DFT results

Q: What does HSE06 give for VTaSe5 [I4mm]?
A: The largest local spin magnetic moment μ_spin is 1.413 μB.

Task: estimate the PBEsol+D3 result for Al7InN8 [Cm].
Answer: electron effective mass m* 0.30 mₑ

Q: What does PET-OMat-S (machine-learned potential) give for PtCoGe [F-43m]?
A: The formation energy is -0.2 eV per atom.

Task: estimate the Tersoff (force field) result for wurtzite ZnO [P63mc] (-2% uniaxial strain along [11-20]).
Answer: lowest zone-center optical phonon frequency (negative if imaginary) 84.34 cm^-1